First-principles data

## aqueous acid–base equilibrium [Co(C6H5O7)(H2O)3] ⇌ H⁺ + [Co(C6H4O7)(H2O)3]⁻, ligand, in any protonation state: citrate
ωB97M-V/C-PCM//B3LYP-D4 with no outer waters and a literature proton hydration energy results
remark: the same calculation in ωB97M-V/SMD missed its lab check
ionisation constant pKa at 25 °C: 6.1

## the aqueous equilibrium [SnCl2(H2O)] ⇌ [SnCl2(OH)]⁻ + H⁺
ωB97M-V/SMD//B3LYP-D4 with 12 explicit outer waters results
remark: this method missed its lab check; the method's mean absolute error on like measurements is 1.6 log units
ionisation constant pKa at 25 °C: 3.5
Δ_rG° at 25 °C: 19.9 kJ mol⁻¹

## loss of H⁺ from [Pt(C2H8N2)(H2O)2]²⁺ to form [Pt(C2H8N2)(OH)(H2O)]⁺ in aqueous solution, ligand, in any protonation state: ethylenediamine
ωB97M-V/SMD//B3LYP-D4 with 12 explicit outer waters results
remark: this method missed its lab check; the method's mean absolute error on like measurements is 1.6 log units
ionisation constant pKa at 25 °C: 5.4
Δ_rG° at 25 °C: 31.0 kJ mol⁻¹

## aqueous acid–base equilibrium [Mg(C2H6O7P2)(H2O)4] ⇌ H⁺ + [Mg(C2H5O7P2)(H2O)4]⁻, ligand, in any protonation state: 1-hydroxyethane-1,1-diphosphonate
PBE0-D3(BJ)/SMD//B3LYP-D4 with no outer waters and a literature proton hydration energy results
remark: the same calculation in ωB97M-V/SMD missed its lab check; the method's mean absolute error on like measurements is 4.1 log units
ionisation constant pKa at 25 °C: 7.7

## acid dissociation [TeO(C2H3O2)(OH)4]⁻ ⇌ [TeO2(C2H3O2)(OH)3]²⁻ + H⁺ in aqueous solution, ligand, in any protonation state: acetate
r2SCAN-D4/SMD//B3LYP-D4 with no outer waters and a literature proton hydration energy results
remark: the same calculation in ωB97M-V/SMD missed its lab check; the method's mean absolute error on like measurements is 4.0 log units
ionisation constant pKa at 25 °C: 14.2

## loss of H⁺ and H2O from aqueous [Ca(C6H5O7)(H2O)5]⁻ to give [Ca(C6H5O7)(OH)(H2O)3]²⁻, ligand, in any protonation state: citrate
ωB97M-V/SMD//B3LYP-D4 with 12 explicit outer waters results
remark: this method missed its lab check; the method's mean absolute error on like measurements is 1.6 log units
ionisation constant pKa at 25 °C: 14.6
Δ_rG° at 25 °C: 83.5 kJ mol⁻¹

## loss of H⁺ from [Pd(C2H7NO)(H2O)2]²⁺ to form [Pd(C2H6NO)(H2O)2]⁺ in aqueous solution, ligand, in any protonation state: ethanolamine
ωB97M-V/C-PCM//B3LYP-D4 with no outer waters and a literature proton hydration energy results
remark: the same calculation in ωB97M-V/SMD missed its lab check
ionisation constant pKa at 25 °C: -4.4

## dissociation of [Bi(C2H6O7P2)(H2O)6]⁺ into [Bi(C2H5O7P2)(H2O)4], 2 H2O and H⁺ in aqueous solution, ligand, in any protonation state: 1-hydroxyethane-1,1-diphosphonate
LC-ωPBE-D3(BJ)/SMD//B3LYP-D4 with no outer waters and a literature proton hydration energy results
remark: the same calculation in ωB97M-V/SMD missed its lab check; the method's mean absolute error on like measurements is 4.1 log units
ionisation constant pKa at 25 °C: -0.2

## dissociation of [Ti(NH3)(H2O)5]³⁺ into [Ti(NH3)(OH)(H2O)4]²⁺ and H⁺ in water
ωB97M-V/SMD//B3LYP-D4 with no outer waters and a literature proton hydration energy results
remark: this method missed its lab check; the method's mean absolute error on like measurements is 4.1 log units
ionisation constant pKa at 25 °C: -7.3
Δ_rG° at 25 °C: -41.8 kJ mol⁻¹

## H⁺ release from aqueous [Cu(NO3)(H2O)5]⁺ to form dissolved [Cu(NO3)(OH)(H2O)4], ligand, in any protonation state: nitrate
PBE0-D3(BJ)/SMD//B3LYP-D4 with no outer waters and a literature proton hydration energy results
remark: the same calculation in ωB97M-V/SMD missed its lab check; the method's mean absolute error on like measurements is 4.1 log units
ionisation constant pKa at 25 °C: 8.0

## aqueous acid–base equilibrium [Ru(SO4)(H2O)5] ⇌ H⁺ + [Ru(SO4)(OH)(H2O)4]⁻, ligand, in any protonation state: sulfate
DLPNO-CCSD(T)/CBS//B3LYP-D4 plus ωB97M-V/SMD solvation with no outer waters and a literature proton hydration energy results
remark: the same calculation in ωB97M-V/SMD missed its lab check; the method's mean absolute error on like measurements is 4.4 log units; a structure keeps a stray imaginary mode
ionisation constant pKa at 25 °C: 13.3

## H⁺ release from aqueous [Sr(H3SiO4)(H2O)6]⁺ to form dissolved [Sr(H3SiO4)(OH)(H2O)5], ligand, in any protonation state: silicate
PBE0-D3(BJ)/SMD//B3LYP-D4 with 12 explicit outer waters results
remark: the same calculation in ωB97M-V/SMD missed its lab check; the method's mean absolute error on like measurements is 2.2 log units
ionisation constant pKa at 25 °C: 10.8

## aqueous dissociation ([Ce(C2H6O7P2)(H2O)7]^2+ = [Ce(C2H6O7P2)(OH)(H2O)5]^+ + H2O + H^+), ligand, in any protonation state: 1-hydroxyethane-1,1-diphosphonate
PBE0-D3(BJ)/SMD//B3LYP-D4 with 12 explicit outer waters results
remark: the same calculation in ωB97M-V/SMD missed its lab check; the method's mean absolute error on like measurements is 2.2 log units
ionisation constant pKa at 25 °C: -0.2

## loss of H⁺ from [Ce(C6H6O7)(H2O)5]²⁺ to form [Ce(C6H5O7)(H2O)5]⁺ in aqueous solution, ligand, in any protonation state: citrate
PBE0-D3(BJ)/SMD//B3LYP-D4 with 12 explicit outer waters results
remark: the same calculation in ωB97M-V/SMD missed its lab check; the method's mean absolute error on like measurements is 2.2 log units
ionisation constant pKa at 25 °C: -1.9

## reaction [Bi(C4H5O6)(H2O)7]²⁺ ⇌ [Bi(C4H4O6)(H2O)5]⁺ + 2 H2O + H⁺ in aqueous solution, ligand, in any protonation state: L-tartrate
r2SCAN-D4/SMD//B3LYP-D4 with no outer waters and a literature proton hydration energy results
remark: the same calculation in ωB97M-V/SMD missed its lab check; the method's mean absolute error on like measurements is 4.0 log units
ionisation constant pKa at 25 °C: -3.3

## H⁺ release from aqueous [Ca(C2HO4)(H2O)6]⁺ to form dissolved [Ca(C2O4)(H2O)6], ligand, in any protonation state: oxalate
ωB97M-V/SMD//B3LYP-D4 with 12 explicit outer waters results
remark: this method missed its lab check; the method's mean absolute error on like measurements is 1.6 log units
ionisation constant pKa at 25 °C: 2.3
Δ_rG° at 25 °C: 13.1 kJ mol⁻¹

## acid dissociation [Cu(C10H13N2O8)]⁻ ⇌ [Cu(C10H12N2O8)]²⁻ + H⁺ in aqueous solution, ligand, in any protonation state: ethylenediaminetetraacetate
ωB97M-V/C-PCM//B3LYP-D4 with no outer waters and a literature proton hydration energy results
remark: the same calculation in ωB97M-V/SMD missed its lab check
ionisation constant pKa at 25 °C: 3.3

## acid dissociation [Sn(C6H5O7)(H2O)]⁻ ⇌ [Sn(C6H4O7)(H2O)]²⁻ + H⁺ in aqueous solution, ligand, in any protonation state: citrate
ωB97M-V/SMD//B3LYP-D4 with 12 explicit outer waters results
remark: this method missed its lab check; the method's mean absolute error on like measurements is 1.6 log units
ionisation constant pKa at 25 °C: 2.2
Δ_rG° at 25 °C: 12.3 kJ mol⁻¹

## loss of H⁺ from [Pt(C3H4N2)(H2O)3]²⁺ to form [Pt(C3H4N2)(OH)(H2O)2]⁺ in aqueous solution, ligand, in any protonation state: imidazole
r2SCAN-D4/SMD//B3LYP-D4 with 12 explicit outer waters results
remark: the same calculation in ωB97M-V/SMD missed its lab check; the method's mean absolute error on like measurements is 2.6 log units
ionisation constant pKa at 25 °C: -1.0